Cd3Pb4S3Se4 in R3m
functional: DFT (PBEsol)
energy of formation: -0.51 eV/atom

Co₄ReTi in F4̄3m
functional: TPSS
net moment: 0.97 μB/atom

SrMg2P2 in I4/mmm
functional: DFT (PBEsol)
bulk modulus: 49 GPa

thortveitite-type Y₂Si₂O₇
functional: hybrid DFT (HSE06)
theoretical smallest direct gap: 6.624 eV

Tl₂PdF₆ in P3̄m1
functional: DSH
theoretical band gap: 3.66 eV

CoAl₂Nb in I4/mmm, spins alternating (001) planes
functional: DFT (r2SCAN)
net moment: 0.00 μB/atom

CCl₃F₃Sn in C2/m
functional: HSE06+D3
theoretical smallest direct gap: 5.472 eV

Pd₃W in Pm3̄m
functional: hybrid DFT (HSE06)
density of states within about 0.4 eV of the Fermi level: 1.174 states/eV per atom

Mn2CoPtNi2 in P4mm
functional: hybrid DFT (HSE06)
net moment: 1.95 μB/atom

alpha-NbO₂ in I4₁/a
functional: hybrid DFT (HSE06)
remark: without LO-TO splitting
top optical phonon: 834 cm-1

Co2NiPd in P4/nmm, on the lattice of Co2PtPd
functional: MS1
density of states within about 0.2 eV of the Fermi level: 0.743 states/eV per atom
spin polarisation near the Fermi level: -54.65 %
largest spin moment on one atom: 2.101 μB

Re₂Nb₂S₇Te in Pm, +1% uniaxial strain along [010]
functional: r2SCAN+D3(BJ)
remark: doubtful: two programs disagree under rVV10
mean electron mass: 1.84 m_e